First-principles data

r²SCAN+rVV10 predicts that RbLi2AcBr6 (space group R-3) has a mean atomic volume of 36 A^3/atom.